According to harmonic transition-state theory on r²SCAN+rVV10//rev-vdW-DF2, the reaction MoO2Br2* → MoO2Br* + Br* on Si-terminated tetragonal MoSi2(112) precovered with 4.0 N(CH3)2 per nm² (1.24 nm² cell) (remark: the same calculation in rev-vdW-DF2 missed its lab check on clean surfaces' barriers; the saddle has no imaginary mode on a rigid slab; the surface itself rearranges; any barrier to entering the layer is left out; may be too fast, as any rise to the separated fragments isn't counted) has a log10(s_r) at 300 °C, with s_r the reactive sticking coefficient without blocking by the layer of 0.0.
According to harmonic transition-state theory on optB88-vdW//rev-vdW-DF2, the reaction Ti(N(CH3)2)2Cl2* → Ti(N(CH3)2)2Cl* + Cl* on Al-terminated Al3Ti(110) precovered with 7.1 CH3 per nm² (supercell area of 1.4 nm²) (remark: the same calculation in rev-vdW-DF2 missed its lab check on clean surfaces' barriers; the layer has a lower arrangement that the search missed; the layer rearranges into a higher form than its reference, and a lower one may exist; the search may have missed a lower arrangement of the layer; the layer is metastable; any barrier to entering the layer is left out; only an estimate, as no saddle converged; may be too fast, as any rise to the separated fragments isn't counted) has a log10(s_r) at 300 °C, with s_r the reactive sticking coefficient without blocking by the layer of -7.4.
According to harmonic transition-state theory on RPBE//rev-vdW-DF2, the reaction MoHCp(CO)3* → MoHCp(CO)2* + CO* on Mo(110) precovered with 11.4 O per nm² (supercell area of 1.75 nm²) (remark: the layer has a lower arrangement that the search missed; may be too fast, as any rise to the separated fragments isn't counted) has a log10(s_r) at 300 °C, with s_r the reactive sticking coefficient without blocking by the layer of -8.2.
According to harmonic transition-state theory on rev-vdW-DF2, the reaction Ni(dmap)2* → Ni(CH3N(CH3)CH2C(CH3)O)(dmap)* + H* on Al/Ni-terminated NiAl(110) precovered with 4.9 Al(CH3) per nm² (1.64 nm² cell, dmap: 1-dimethylamino-2-propoxide) (remark: this method missed its lab check on clean surfaces' barriers; the barrier may be too high, as the path starts above the reactants' lowest state; any barrier to entering the layer is left out) has a log10(s_r) at 300 °C, with s_r the reactive sticking coefficient without blocking by the layer of -4.9.
At the harmonic transition-state theory on r²SCAN+rVV10//rev-vdW-DF2 level, the reaction IrF6* → IrF5* + F* on Ir(211) precovered with 7.3 NH per nm² (1.09 nm² cell) (remark: the same calculation in rev-vdW-DF2 missed its lab check on clean surfaces' barriers; the layer rearranges into a higher form than its reference, and a lower one may exist; may be too fast, as any rise to the separated fragments isn't counted) shows a log10(s_r) at 300 °C, with s_r the reactive sticking coefficient without blocking by the layer of 0.0.
According to harmonic transition-state theory on r²SCAN+rVV10//rev-vdW-DF2, the reaction CH3OH* → CH3* + OH* on Ru(10-15) precovered with 2.2 tmm per nm² (1.35 nm² cell, tmm: trimethylenemethane) (remark: the same calculation in rev-vdW-DF2 missed its lab check on clean surfaces' barriers; the layer has a lower arrangement that the search missed; counts from the reactant's rearranged layer; the search may have missed a lower arrangement of the layer) has a log10(s_r) at 300 °C, with s_r the reactive sticking coefficient without blocking by the layer of -8.4.
At the harmonic transition-state theory on RPBE//rev-vdW-DF2 level, dissociation of adsorbed SiCl₄ into SiCl₃* and Cl* on Si-terminated Mo₃Si(110) bearing 3.7 PF₃ per nm² (supercell area of 1.35 nm²) (remark: a lower path may have been missed; DFT didn't follow the whole path; may be too fast, as any rise to the separated fragments isn't counted) shows a log10(s_r) at 300 °C, with s_r the reactive sticking coefficient without blocking by the layer of -22.2.
According to harmonic transition-state theory on r²SCAN+rVV10//rev-vdW-DF2, the reaction Ti(CH3)Cl3* → Ti(CH2)Cl3* + H* on Al-terminated γ-TiAl(110) precovered with 8.8 Cl per nm² (supercell area of 1.37 nm²) (remark: the same calculation in rev-vdW-DF2 missed its lab check on clean surfaces' barriers; the layer has a lower arrangement that the search missed; the surface itself rearranges; counts from the reactant's rearranged layer; the search may have missed a lower arrangement of the layer; may include a further rebuilding of the surface; the layer is metastable; the slab's lower magnetic state isn't used; may be too fast, as any rise to the separated fragments isn't counted) has a log10(s_r) at 300 °C, with s_r the reactive sticking coefficient without blocking by the layer of -10.8.
At the harmonic transition-state theory on optB88-vdW//rev-vdW-DF2 level, the reaction Ru(tmm)(CO)3* → Ru(tmm)(CO)2* + CO* on Al-terminated RuAl(100) precovered with 14.9 Al per nm² (1.61 nm² cell, tmm: trimethylenemethane) (remark: the same calculation in rev-vdW-DF2 missed its lab check on clean surfaces' barriers; the saddle has no imaginary mode on a rigid slab; the surface itself rearranges; the layer is metastable; may be too fast, as any rise to the separated fragments isn't counted) shows a log10 of the reactive sticking coefficient at 300 °C of 0.0.
At the harmonic transition-state theory on RPBE//rev-vdW-DF2 level, the reaction Ni(EtCp)2* → Ni(EtCp)* + (EtCp)* on Ni/Si-terminated NiSi(111) precovered with 5.2 Cl per nm² (supercell area of 1.54 nm²) (remark: the layer rearranges into a higher form than its reference, and a lower one may exist; the search may have missed a lower arrangement of the layer; a lower path may have been missed; any barrier to entering the layer is left out; DFT didn't follow the whole path; the saddle is mainly another motion than the bond's breaking; may be too fast, as any rise to the separated fragments isn't counted) shows a log10(s_r) at 300 °C, with s_r the reactive sticking coefficient without blocking by the layer of -27.7.
According to harmonic transition-state theory on r²SCAN+rVV10//rev-vdW-DF2, the reaction RhCp(CO)2* → RhCp(CO)* + CO* on Rh(211) precovered with 7.9 NH per nm² (supercell area of 1.78 nm²) (remark: the same calculation in rev-vdW-DF2 missed its lab check on clean surfaces' barriers; the barrier may be too high, as the path starts above the reactants' lowest state; the slab's lower magnetic state isn't used; may be too fast, as any rise to the separated fragments isn't counted) has a log10(s_r) at 300 °C, with s_r the reactive sticking coefficient without blocking by the layer of 0.0.
At the harmonic transition-state theory on r²SCAN+rVV10//rev-vdW-DF2 level, the reaction SiH3CH3* → SiH2CH3* + H* on Si-terminated TaSi2(10-12) precovered with 17.7 Ta per nm² (1.53 nm² cell) (remark: the same calculation in rev-vdW-DF2 missed its lab check on clean surfaces' barriers; the layer has a lower arrangement that the search missed; further bonds break past the saddle) shows a log10 of the reactive sticking coefficient at 300 °C of 0.0.
According to harmonic transition-state theory on RPBE//rev-vdW-DF2, the reaction Rh(CH2CHCH2)(CO)2* → Rh(CO)2* + CH2CHCH2* on Si-terminated MnP-type RhSi(011) (axes b < a < c) precovered with 3.8 CH2CHCH2 per nm² (supercell area of 1.58 nm²) (remark: the layer has a lower arrangement that the search missed; the saddle has no imaginary mode on a rigid slab; the surface itself rearranges; any barrier to entering the layer is left out; may be too fast, as any rise to the separated fragments isn't counted) has a log10(s_r) at 300 °C, with s_r the reactive sticking coefficient without blocking by the layer of -18.8.
At the harmonic transition-state theory on optB88-vdW//rev-vdW-DF2 level, the SiH₂N(CH₃)₂–H bond-breaking step SiH₃N(CH₃)₂* → SiH₂N(CH₃)₂* + H* on Si-terminated CoSi₂(111) with 0.7 iPr-dad nm⁻² preadsorbed (1.49 nm² cell, iPr-dad: 1,4-diisopropyl-1,4-diazabutadiene) (remark: the same calculation in rev-vdW-DF2 missed its lab check on clean surfaces' barriers; any barrier to entering the layer is left out; the saddle is mainly another motion than the bond's breaking; may be too fast, as any rise to the separated fragments isn't counted) shows a log10(s_r) at 300 °C, with s_r the reactive sticking coefficient without blocking by the layer of -1.9.
At the harmonic transition-state theory on optB88-vdW//rev-vdW-DF2 level, SiH₃N(CH₃)₂* → N(CH₃)₂* + SiH₃* on F-precovered, Si-terminated NbSi₂(101̄2) (16.3 F/nm²) (supercell area of 1.53 nm²) (remark: the same calculation in rev-vdW-DF2 missed its lab check on clean surfaces' barriers; the layer has a lower arrangement that the search missed; a structure isn't fully relaxed; the surface itself rearranges; the layer rearranges into a higher form than its reference, and a lower one may exist; may include a further rebuilding of the surface; the barrier may be too low, as DFT didn't follow the whole path; may be too fast, as any rise to the separated fragments isn't counted) shows a log10(s_r) at 300 °C, with s_r the reactive sticking coefficient without blocking by the layer of -18.8.
According to harmonic transition-state theory on rev-vdW-DF2, the fragmentation of adsorbed WCl₆ into adsorbed WCl₅ and one chlorine adatom on the Si-terminated (112) face of tetragonal WSi₂ with silicon predeposited at an areal density of 14.5 atoms/nm² (supercell area of 1.24 nm²) (remark: this method missed its lab check on clean surfaces' barriers; the layer rearranges into a lower form than its reference; the search may have missed a lower arrangement of the layer) has a log10 of the reactive sticking coefficient at 300 °C of 0.0.
According to harmonic transition-state theory on RPBE//rev-vdW-DF2, the reaction Ni(CH2CHCH2)(Cp)* → Ni(cyclo[CCHCHCHCH])(CH2CHCH2)* + H* on Ni-terminated δ-Ni2Si(100) (axes b < a < c) precovered with 1.9 CH2CHCH2 per nm² (supercell area of 1.05 nm²) (remark: the barrier may be too high, as the path starts above the reactants' lowest state; may be too fast, as any rise to the separated fragments isn't counted) has a log10(s_r) at 300 °C, with s_r the reactive sticking coefficient without blocking by the layer of -17.2.